| Crystal | Space group | System | Theory | Remark | Result |
|---|---|---|---|---|---|
| PdPtSi2 | P21/m | Ag substituting for Pt, 25% Ag | r2SCAN | - | N(E) within ~0.4 eV of E$_{F}$ 0.269 states/eV per atom |
| Si4GeSn3 | R3m | neutral Si-on-Ge antisite, 32-atom cell | PBE | - | N(E) within ~0.4 eV of E$_{F}$ 0.144 states/eV per atom |
| NbTaCN | P3m1 | substitutional B on the C site, 1-in-9 replacement | SCAN | - | N(E) within ~0.4 eV of E$_{F}$ 0.371 states/eV per atom |
| rock-salt NbC | Fm-3m | - | LDA | - | N(E) within ~0.4 eV of E$_{F}$ 0.364 states/eV per atom |
| hcp Mg | P63/mmc | - | PBE | - | N(E) within ~0.4 eV of E$_{F}$ 0.389 states/eV per atom |
| ZnSiSb$_{2}$ | R3m | neutral F at an interstitial site, calculated in a cell of 28 atoms | vdW-DF-cx | - | N(E) within ~0.4 eV of E$_{F}$ 0.203 states/eV per atom |
| ZrHfH$_{4}$ | Imma | substitutional Ti on the Zr site (site 2 of 2), 1-in-4 replacement | r2SCAN+rVV10 | - | N(E) within ~0.4 eV of E$_{F}$ 0.227 states/eV per atom |
| Ti$_{2}$C | Fd-3m | neutral O at an interstitial site, calculated in a cell of 24 atoms | r2SCAN | - | N(E) within ~0.4 eV of E$_{F}$ 0.477 states/eV per atom |
| Ga$_{3}$Hf$_{5}$ | P6$_{3}$/mcm | neutral Hf-on-Ga antisite, calculated in a cell of 32 atoms | PBE | - | N(E) within ~0.4 eV of E$_{F}$ 0.776 states/eV per atom |
| ZrW$_{2}$TaSe$_{5}$S$_{3}$ | Pm | - | r2SCAN+D3(BJ) | - | N(E) within ~0.4 eV of E$_{F}$ 0.422 states/eV per atom; ΔE$_{mix}$ vs. Pmm2 TaW$_{2}$ZrS$_{8}$ and Pmm2 TaW$_{2}$ZrSe$_{8}$ 7.477 meV per atom |
| W$_{2}$NbTaS$_{8}$ | - | neutral Ta-on-W antisite in a sheet, calculated in a cell of 36 atoms | rev-vdW-DF2 | - | N(E) within ~0.4 eV of E$_{F}$ 0.428 states/eV per atom |
| La$_{3}$SeS$_{2}$ | Immm | - | PBE | - | N(E) within ~0.4 eV of E$_{F}$ 0.575 states/eV per atom; intraband plasma frequency ω$_{p}$ (isotropic average) 5.078 eV; directionally averaged resistivity–mean free path product 12.79 10⁻¹⁶ Ω m²; ΔE$_{mix}$ vs. Fm-3m LaS and Fm-3m LaSe 8.586 meV per atom |
| MoW$_{6}$ | C2/m | neutral W vacancy (next to 2 Mo and 6 W), calculated in a cell of 28 atoms | r2SCAN | - | N(E) within ~0.4 eV of E$_{F}$ 0.459 states/eV per atom |
| Si$_{5}$C$_{4}$Ge | Cm | substitutional B on the C site (site 3 of 4), 1-in-12 replacement | r2SCAN | - | N(E) within ~0.4 eV of E$_{F}$ 0.047 states/eV per atom |
| WN(10-10) slab | P6$_{3}$mc | d$_{slab}$ = 5.0 Å | PBEsol | doubtful | N(E) within ~0.4 eV of E$_{F}$ 0.798 states/eV per atom |
| lautite (CuAsS) | - | - | r2SCAN+SOC | - | N(E) within ~0.4 eV of E$_{F}$ 0.071 states/eV per atom |